Simulation summary

When LuSbP in C2 is calculated with GGA-PBEsol, the d_avg (P site to first-shell neighbours) is 2.865 angstrom.